Calculated properties

* CoNiSi$_{2}$ in Pmm2, (110)-oriented surface, 6.5 Å film: DFT (PBE) theoretical bandgap energy 0.0 eV